Computed values

[CCSD(T)//ωB97X-D3(BJ)] the gas-phase dissociative ionization e⁻ + SbH2F → SbH2⁺ + F + 2 e⁻ (remark: not checked against measurements): thermochemical onset at 0 K = 12.96 eV
[r2SCAN-D4//ωB97X-D3(BJ)] gas-phase dissociative ionization e⁻ + InBr3(OMe2) → InBr3⁺ + Me2O + 2 e⁻ (remark: not checked against measurements): thermochemical onset at 0 K = 10.94 eV
[B2GP-PLYP-D3(BJ)//ωB97X-D3(BJ)] the gas-phase ion-pair formation e⁻ + Co(CO)2(NO)(NH3) → Co(CO)2(NH3)⁺ + NO⁻ + e⁻ (remark: not checked against measurements): thermochemical onset at 0 K = 7.44 eV
[PBE0-D3(BJ)//ωB97X-D3(BJ)] the gas-phase dissociative electron attachment e⁻ + HfCl2(NH2) → HfCl2⁻ + NH2 (remark: not checked against measurements): thermochemical onset at 0 K = 3.29 eV
[r2SCAN-D4//ωB97X-D3(BJ)] gas-phase ion-pair formation e⁻ + NbF4(NHMe) → NbF4⁻ + NHMe⁺ (rearranged) + e⁻ (remark: not checked against measurements): thermochemical onset at 0 K = 8.17 eV
[r2SCAN-D4//ωB97X-D3(BJ)] the gas-phase dissociative ionization e⁻ + TeMeBr → TeMe⁺ + Br + 2 e⁻ (remark: not checked against measurements): thermochemical onset at 0 K = 10.50 eV
[ωB97M-V//ωB97X-D3(BJ)] the gas-phase dissociative electron attachment e⁻ + MoCl(OH) → Mo(OH) + Cl⁻ (remark: not checked against measurements): thermochemical onset at 0 K = 0.68 eV
[CCSD(T)//ωB97X-D3(BJ)] Cl⁻ production by DEA to gas-phase GeCl2I2 with GeClI2 as the neutral fragment (remark: not checked against measurements): thermochemical onset at 0 K = 0.08 eV
[PBE0-D3(BJ)//ωB97X-D3(BJ)] the gas-phase ion-pair formation e⁻ + nPrSH → CH3CH2CHSH⁺ + H⁻ + e⁻, parent molecule: 1-propanethiol (remark: not checked against measurements): thermochemical onset at 0 K = 10.02 eV
[r2SCAN-D4//ωB97X-D3(BJ)] the gas-phase ion-pair formation e⁻ + Cu(OH)2 → Cu(OH)⁺ + OH⁻ + e⁻ (remark: not checked against measurements): thermochemical onset at 0 K = 10.96 eV
[PBE0-D3(BJ)//ωB97X-D3(BJ)] gas-phase dissociative electron attachment e⁻ + GeCl3(StBu) → GeCl2(StBu)⁻ + Cl (remark: not checked against measurements): thermochemical onset at 0 K = 0.53 eV
[PBE0-D3(BJ)//ωB97X-D3(BJ)] dissociative electron capture by gaseous MgH(NH2) to form the MgH⁻ anion and neutral NH2 (remark: not checked against measurements): thermochemical onset at 0 K = 2.62 eV